Task: estimate the r2SCAN+rVV10 result for monoclinic Co<sub>3</sub>PtTe<sub>8</sub> [C2/m, monoclinic].
Answer: DOS(E<sub>F</sub>) (with SOC) 0.38 per eV per atom

Q: What does r2SCAN give for rhombohedral Sc<sub>2</sub>Pd<sub>4</sub>ZnSn [R-3m, rhombohedral]?
A: The DOS(E<sub>F</sub>) (with SOC) is 0.34 per eV per atom.

Task: estimate the r2SCAN result for cubic LaPt<sub>4</sub>Sn [F-43m, cubic].
Answer: DOS(E<sub>F</sub>) (with SOC) 0.70 per eV per atom

Q: What does r2SCAN give for cubic InIr<sub>4</sub>Se<sub>8</sub> [F-43m, cubic]?
A: The DOS(E<sub>F</sub>) (with SOC) is 0.57 per eV per atom.

Task: estimate the r2SCAN result for Hf4Fe3Zn [P4/mmm].
Answer: DOS(E<sub>F</sub>) (with SOC) 0.48 per eV per atom and cohesive energy E<sub>c</sub> including the spin-orbit interaction 5.09 eV per atom

Q: What does r2SCAN give for Fe6RhIr [P4/mmm]?
A: The DOS(E<sub>F</sub>) (with SOC) is 0.30 per eV per atom and the cohesive energy E<sub>c</sub> including the spin-orbit interaction is 5.06 eV per atom.

Q: What does r2SCAN give for orthorhombic Ti<sub>5</sub>Ta<sub>2</sub>Nb [Fmm2, orthorhombic]?
A: The DOS(E<sub>F</sub>) (with SOC) is 1.21 per eV per atom and the cohesive energy E<sub>c</sub> including the spin-orbit interaction is 5.48 eV per atom.

Q: What does r2SCAN give for FrAu [Cmcm]?
A: The DOS(E<sub>F</sub>) (with SOC) is 0.013 per eV per atom.

Q: What does r2SCAN give for tetragonal CaIr<sub>2</sub>Zn<sub>2</sub>B [P4/mmm, tetragonal]?
A: The DOS(E<sub>F</sub>) (with SOC) is 0.32 per eV per atom and the cohesive energy E<sub>c</sub> including the spin-orbit interaction is 4.50 eV per atom.

Q: What does r2SCAN give for orthorhombic Ce<sub>2</sub>Pd<sub>9</sub>Sb<sub>3</sub> [Cmcm, orthorhombic]?
A: The DOS(E<sub>F</sub>) (with SOC) is 0.54 per eV per atom.

Task: estimate the r2SCAN result for trigonal Y<sub>3</sub>CBiN [P-3m1, trigonal].
Answer: DOS(E<sub>F</sub>) (with SOC) 0.27 per eV per atom

Q: What does r2SCAN give for orthorhombic Ca<sub>2</sub>NiIrZn [Imm2, orthorhombic]?
A: The DOS(E<sub>F</sub>) (with SOC) is 0.40 per eV per atom and the cohesive energy E<sub>c</sub> including the spin-orbit interaction is 3.68 eV per atom.

Q: What does r2SCAN give for hexagonal HfZrAs<sub>2</sub> [P-6m2, hexagonal]?
A: The DOS(E<sub>F</sub>) (with SOC) is 0.30 per eV per atom.

Q: What does r2SCAN give for Hf3Rh2Ir [P-3m1]?
A: The DOS(E<sub>F</sub>) (with SOC) is 0.80 per eV per atom and the cohesive energy E<sub>c</sub> including the spin-orbit interaction is 6.76 eV per atom.

Task: estimate the r2SCAN result for Hf2Ir5Sn [Pbam].
Answer: DOS(E<sub>F</sub>) (with SOC) 0.35 per eV per atom

Task: estimate the r2SCAN result for tetragonal NpCu<sub>2</sub>Ge<sub>2</sub> [I4/mmm, tetragonal].
Answer: DOS(E<sub>F</sub>) (with SOC) 0.28 per eV per atom